Q: What does PBE0-D3(BJ)//ωB97X-D3(BJ) give for the gas-phase dissociative ionization e⁻ + SiH3Me → SiH3 + CH3⁺ + 2 e⁻ (remark: not checked against measurements)?
A: The thermochemical threshold energy at 0 K is 13.62 eV.

Task: estimate the B2GP-PLYP-D3(BJ)//ωB97X-D3(BJ) result for the gas-phase DEA channel P(OH) + e⁻ → P⁻ + OH (remark: not checked against measurements).
Answer: thermochemical threshold energy at 0 K 3.04 eV

Task: estimate the ωB97M-V//ωB97X-D3(BJ) result for the reaction NbO(NH$_2$)(g) + e⁻ → NbO⁺(g) + NH$_2$(g) + 2e⁻ (remark: not checked against measurements).
Answer: thermochemical threshold energy at 0 K 10.64 eV

Task: estimate the CCSD(T)//ωB97X-D3(BJ) result for the gas-phase dissociative electron attachment e⁻ + W(O)H2 → W(O)H⁻ + H (remark: not checked against measurements; some of this molecule's thresholds have a large triples correction).
Answer: thermochemical threshold energy at 0 K 1.79 eV

Task: estimate the CCSD(T)//ωB97X-D3(BJ) result for gas-phase negative ion formation via e⁻ + Si(O)H → SiO + H⁻ (remark: not checked against measurements).
Answer: thermochemical threshold energy at 0 K 0.16 eV

Task: estimate the B2GP-PLYP-D3(BJ)//ωB97X-D3(BJ) result for the gas-phase dissociative ionization e⁻ + MoCpH2 → MoH2⁺ (rearranged) + Cp + 2 e⁻ (remark: not checked against measurements).
Answer: thermochemical threshold energy at 0 K 10.60 eV

Q: What does ωB97M-V//ωB97X-D3(BJ) give for the dissociative (e,2e) reaction of gas-phase SnBrI leading to neutral SnBr and the I⁺ ion (remark: not checked against measurements)?
A: The thermochemical threshold energy at 0 K is 12.88 eV.

Task: estimate the B2GP-PLYP-D3(BJ)//ωB97X-D3(BJ) result for the gas-phase dissociative ionization e⁻ + GaMe(OiPr) → Ga(OiPr)⁺ + CH3 + 2 e⁻ (remark: not checked against measurements).
Answer: thermochemical threshold energy at 0 K 9.71 eV

Q: What does PBE0-D3(BJ)//ωB97X-D3(BJ) give for the production of OH⁻ plus Ru(OH)$_3$ by dissociative attachment of a free electron to vapor-phase Ru(OH)$_4$ (remark: not checked against measurements)?
A: The thermochemical threshold energy at 0 K is 1.20 eV.

Q: What does PBE0-D3(BJ)//ωB97X-D3(BJ) give for the gas-phase ion-pair formation e⁻ + YCl2(OMe) → YCl(OMe)⁺ + Cl⁻ + e⁻ (remark: not checked against measurements)?
A: The thermochemical threshold energy at 0 K is 7.67 eV.

Task: estimate the PBE0-D3(BJ)//ωB97X-D3(BJ) result for the electron-induced fragmentation of gas-phase LaBr into Br⁺, a neutral lanthanum atom and 2 outgoing electrons (remark: not checked against measurements; includes a large, rough spin-orbit shift; a ground state's spin is unsure; an atom's spin-orbit lowering may be too small).
Answer: thermochemical threshold energy at 0 K 16.21 eV

Task: estimate the r²SCAN-D4//ωB97X-D3(BJ) result for the CF$_2$Cl⁺ + CF$_2$Cl + 2e⁻ channel in electron ionization of gaseous CF$_2$ClCF$_2$Cl (parent molecule: 1,2-dichlorotetrafluoroethane).
Answer: thermochemical threshold energy at 0 K 11.96 eV

Task: estimate the r²SCAN-D4//ωB97X-D3(BJ) result for the gas-phase dissociative electron attachment e⁻ + c-C5HF7 → C5HF6⁻ (SMILES F[C]1C(F)=CC(F)(F)C1(F)F) + F (parent molecule: 1,3,3,4,4,5,5-heptafluorocyclopentene) (remark: not checked against measurements).
Answer: thermochemical threshold energy at 0 K 2.30 eV

Q: What does PBE0-D3(BJ)//ωB97X-D3(BJ) give for ion-pair production in the gas phase (e + HfH$_2$Cl$_2$ → HfH$_2$Cl⁺ + Cl⁻ + e) (remark: not checked against measurements)?
A: The thermochemical threshold energy at 0 K is 9.35 eV.

Task: estimate the ωB97M-V//ωB97X-D3(BJ) result for the gas-phase ion-pair formation e⁻ + GaBr3(py) → GaBr3⁻ + pyridine⁺ + e⁻ (py: pyridine) (remark: not checked against measurements).
Answer: thermochemical threshold energy at 0 K 8.49 eV

Q: What does r²SCAN-D4//ωB97X-D3(BJ) give for the gas-phase dissociative ionization e⁻ + GaMe2(OMe) → GaMe(OMe) + CH3⁺ + 2 e⁻ (remark: not checked against measurements)?
A: The thermochemical threshold energy at 0 K is 13.07 eV.

Task: estimate the PBE0-D3(BJ)//ωB97X-D3(BJ) result for the gas-phase dissociative ionization e⁻ + RhCl(PF3)2 → RhCl(PF3)⁺ + PF3 + 2 e⁻ (remark: not checked against measurements).
Answer: thermochemical threshold energy at 0 K 10.69 eV

Task: estimate the r²SCAN-D4//ωB97X-D3(BJ) result for the gas-phase ion-pair formation e⁻ + ZrO2 → ZrO⁺ + O⁻ + e⁻ (remark: not checked against measurements).
Answer: thermochemical threshold energy at 0 K 11.91 eV

Q: What does r²SCAN-D4//ωB97X-D3(BJ) give for the gas-phase ion-pair formation e⁻ + InMe2(NSi2H6) → InMe2⁺ + NSi2H6⁻ + e⁻ (remark: not checked against measurements)?
A: The thermochemical threshold energy at 0 K is 6.47 eV.

Q: What does CCSD(T)//ωB97X-D3(BJ) give for gas-phase negative ion formation via e⁻ + Si$_2$H$_3$ → SiHSiH + H⁻ (parent molecule: disilenyl radical) (remark: not checked against measurements)?
A: The thermochemical threshold energy at 0 K is 1.39 eV.

Q: What does CCSD(T)//ωB97X-D3(BJ) give for the gas-phase dissociative ionization e⁻ + Si(vinyl)F3 → Si(vinyl)F2 + F⁺ + 2 e⁻ (remark: not checked against measurements)?
A: The thermochemical threshold energy at 0 K is 24.41 eV.

Task: estimate the PBE0-D3(BJ)//ωB97X-D3(BJ) result for the CH$_2$⁺ + H + 2e⁻ channel in electron ionization of gaseous CH$_3$ (remark: not checked against measurements).
Answer: thermochemical threshold energy at 0 K 15.10 eV

Task: estimate the r²SCAN-D4//ωB97X-D3(BJ) result for ion-pair production in the gas phase (e + Si$_2$H$_3$ → SiH$_2$Si⁺ + H⁻ + e) (parent molecule: disilenyl radical) (remark: not checked against measurements).
Answer: thermochemical threshold energy at 0 K 10.03 eV

Task: estimate the PBE0-D3(BJ)//ωB97X-D3(BJ) result for the SeCl⁺ + H + 2e⁻ channel in electron ionization of gaseous SeHCl (remark: not checked against measurements).
Answer: thermochemical threshold energy at 0 K 12.19 eV

Task: estimate the ωB97M-V//ωB97X-D3(BJ) result for the gas-phase ion-pair formation e⁻ + PMe2(OtBu) → PMe2⁻ + OtBu⁺ (rearranged) + e⁻ (remark: not checked against measurements).
Answer: thermochemical threshold energy at 0 K 8.93 eV

Task: estimate the B2GP-PLYP-D3(BJ)//ωB97X-D3(BJ) result for the gas-phase dissociative electron attachment e⁻ + SiHFBrI → SiFBrI⁻ + H (remark: not checked against measurements).
Answer: thermochemical threshold energy at 0 K 0.73 eV

Q: What does B2GP-PLYP-D3(BJ)//ωB97X-D3(BJ) give for the gas-phase dissociative electron attachment e⁻ + Cu(dmap) → Cu + dmap⁻ (dmap: 1-dimethylamino-2-propoxo) (remark: not checked against measurements)?
A: The thermochemical threshold energy at 0 K is 1.37 eV.

Task: estimate the CCSD(T)//ωB97X-D3(BJ) result for the gas-phase dissociative electron attachment e⁻ + GaEtCl → GaCl⁻ + C2H5 (remark: not checked against measurements).
Answer: thermochemical threshold energy at 0 K 0.48 eV

Task: estimate the ωB97M-V//ωB97X-D3(BJ) result for the gas-phase dissociative electron attachment e⁻ + Zr(NH2)2(NMe2)2 → Zr(NH2)(NMe2)2 + NH2⁻ (remark: not checked against measurements).
Answer: thermochemical threshold energy at 0 K 3.61 eV

Q: What does ωB97M-V//ωB97X-D3(BJ) give for the gas-phase dissociative ionization e⁻ + MoO2(NMe2) → MoO2⁺ + NMe2 + 2 e⁻ (remark: not checked against measurements)?
A: The thermochemical threshold energy at 0 K is 12.45 eV.

Task: estimate the B2GP-PLYP-D3(BJ)//ωB97X-D3(BJ) result for the gas-phase dissociative electron attachment e⁻ + Mo(NtBu)2(NMe2)2 → Mo(NtBu)(NMe2)2 + NtBu⁻ (remark: not checked against measurements; a ground state's spin is unsure).
Answer: thermochemical threshold energy at 0 K 5.05 eV

Q: What does r²SCAN-D4//ωB97X-D3(BJ) give for the fragmentation of an isolated CH$_2$FCF$_2$ molecule into CF$_2$⁻ and CH$_2$F upon electron attachment (parent molecule: 1,1,2-trifluoroethyl radical) (remark: not checked against measurements)?
A: The thermochemical threshold energy at 0 K is 2.13 eV.